DFT results

Compound & Symmetry & System & Theory & Remark & Result \\
\hline
hexagonal Au4 Ba1 Mg6 & #187 & - & LDA & - & density of states N(E) averaged over approximately E$_{F}$ ± 0.4 eV 0.484 states/eV per atom \\
cubic Er3 Ga1 O1 & #221 & - & GGA-PBEsol & - & density of states N(E) averaged over approximately E$_{F}$ ± 0.4 eV 3.180 states/eV per atom; spin polarisation of the electronic states near the Fermi level -90.58 %; maximum site-projected spin moment 2.403 μB \\
triclinic Mg1 S7 Te1 Zn7 & #1 & In incorporated on the Zn sublattice (site 3 of 7), on 1 of 14 sublattice sites & HSE & doubtful: it includes the strain energy of another functional's geometry & substitution energy E$_{sub}$ 2.14 eV \\
rhombohedral Cd5 Mg1 Te7 Zn1 & #160 & Cl incorporated on the Te sublattice (site 5 of 7), on 1 of 21 sublattice sites & HSE & doubtful & calculated widest DOS gap near the Fermi level E$_{F}$ 0.968 eV \\
α-WP$_{2}$ & - & Ag incorporated on the W sublattice, on 1 of 12 sublattice sites & HSE & - & substitution energy E$_{sub}$ 3.82 eV \\
rhombohedral Ga1 Ni1 Rh2 Sc4 & #166 & - & GGA-PBEsol & - & bulk modulus 125 GPa \\
cubic Se & #221 & Br on a lattice site, on 1 of 32 sublattice sites & r²SCAN & - & cell parameter a 2.825 angstrom; doped-site bond distance d$_{avg}$, averaged over the 6 nearest neighbours 2.995 angstrom; relative change in volume per atom 1.100 % \\
BaTeSe & Imm2 & neutral Se-on-Te antisite (4-fold site), 36-atom cell, from the pure elements & PET-OMAD-S (machine-learned potential) & - & formation enthalpy 0.01 eV \\
(100) marcasite-type RuN$_{2}$ surface & - & 10.2 Å slab & HSEsol+SOC & - & calculated energy band gap 0.00 eV \\
tetragonal Mn7 N2 Pd1 & #123 & S incorporated on the N sublattice, on 1 of 8 sublattice sites & HSE03 & - & maximum site-projected spin moment 4.176 μB \\
(11$\bar{2}$0) rhombohedral Mo2 O3 surface & #167 & 9.3 Å slab & HSE & - & density of states N(E) averaged over approximately E$_{F}$ ± 0.2 eV 0.147 states/eV per atom \\
orthorhombic K3 Nb1 O9 Ta2 & #65 & Ti incorporated on the Nb sublattice, on 1 of 4 sublattice sites & r²SCAN & doubtful: the moment doesn't fit the electron count, so bands are partly filled on this k-mesh & total spin moment per cell 0.827 μB; maximum site-projected spin moment 0.036 μB \\
(10$\bar{1}$0) hexagonal Co1 Ir1 Ta1 surface & #194 & 14.6 Å slab & r²SCAN & - & surface energy γ 2.71 J/m^2 \\
orthorhombic Se1 V1 & #63 & Nb incorporated on the vanadium sublattice, on 1 of 16 sublattice sites & GGA-PBEsol & doubtful & substitution energy E$_{sub}$ 0.41 eV \\
tetragonal Mo1 Ru1 V2 & #123 & neutral vanadium-on-Ru antisite, supercell size: 32 atoms & r²SCAN+SOC & - & density of states N(E) averaged over approximately E$_{F}$ ± 0.4 eV 0.575 states/eV per atom \\
monoclinic Au1 Co2 In3 Ni4 & #6 & - & HSE & doubtful & ΔH$_{f}$ -0.07 eV atom⁻¹ \\
tetragonal Ag1 Sc1 Y2 & #123 & - & r²SCAN & - & density of states N(E) averaged over approximately E$_{F}$ ± 0.2 eV 1.484 states/eV per atom; average v$_{F}$ 2.314 10⁵ m/s \\
Ti6TaCo5 & Immm & neutral Ti vacancy (next to 7 Co, 1 Ta and 6 Ti), 24-atom cell & r²SCAN & doubtful & total spin moment per cell 6.287 μB \\
orthorhombic Ge2 N8 Si1 Zr3 & #44 & Nb incorporated on the Zr sublattice (6-fold site), on 1 of 6 sublattice sites & SevenNet-l3i5 (machine-learned potential) & - & substitution energy E$_{sub}$ 1.22 eV \\
(100) monoclinic Ag3 Au1 Ba3 surface & #12 & 11.2 Å slab & optB88-vdW & - & density of states N(E) averaged over approximately E$_{F}$ ± 0.2 eV 0.607 states/eV per atom \\
trigonal C3 Hf5 N3 Zr1 & #156 & Mo incorporated on the Hf sublattice (site 3 of 5), on 1 of 15 sublattice sites & r²SCAN & - & substitution energy E$_{sub}$ 2.28 eV \\
rhombohedral Cd3 Mg2 S4 Te1 & #160 & neutral missing Mg atom (next to 1 S and 3 Te), 40-site supercell, all Δμ = 0 relative to the elemental phases & r²SCAN & doubtful & formation enthalpy 3.75 eV \\
(100) tetragonal In1 N1 Sr1 surface & #129 & 9.6 Å slab & rMS-RPBEl & doubtful: it includes the strain energy of another functional's geometry & surface energy γ 0.77 J/m^2 \\
monoclinic Ag9 Cu3 Sn4 & #6 & Pb incorporated on the Sn sublattice (site 4 of 4), on 1 of 8 sublattice sites & WC & doubtful: it includes the strain energy of another functional's geometry & substitution energy E$_{sub}$ 0.48 eV \\
tetragonal Ag4 Al3 & #107 & Si incorporated on the Al sublattice (site 1 of 3), on 1 of 15 sublattice sites & r²SCAN & - & substitution energy E$_{sub}$ 0.72 eV \\
orthorhombic Ca2 O4 Sn1 & #55 & Na incorporated on the Ca sublattice, on 1 of 8 sublattice sites & GGA-PBEsol & - & total spin moment per cell 0.997 μB; maximum site-projected spin moment 0.125 μB \\
cubic Ba1 Mg1 O6 Sr1 Ta1 & #216 & Zr incorporated on the Sr sublattice, on 1 of 4 sublattice sites & r²SCAN & - & substitution energy E$_{sub}$ -4.20 eV \\
(100) tetragonal Pd3 Zr1 surface & #139 & 5.9 Å slab & r²SCAN+rVV10 & - & work function φ 4.34 eV \\
triclinic Cu1 Nb2 O6 & #2 & - & r²SCAN & not the ground state & m$_{h}$* (harmonic average over directions) 1.263 m0; maximum site-projected spin moment 0.692 μB \\
(010) orthorhombic Nb1 Ta11 surface & #65 & 20.9 Å slab & r²SCAN & - & mean nearest-neighbour (NN) spacing 2.817 angstrom; distance between the top and bottom atomic planes of the slab 18.53 angstrom; smallest interatomic separation 2.770 angstrom \\
tetragonal Pt2 S1 Se1 & #115 & Sb incorporated on the S sublattice, on 1 of 8 sublattice sites & vdW-DF2 & doubtful: it includes the strain energy of another functional's geometry & substitution energy E$_{sub}$ 1.49 eV \\
monoclinic Hg1 Se2 Te1 & #12 & two-dimensional crystal, N = 2 layers & rVV10 & - & energy of cleavage 0.59 J/m^2 \\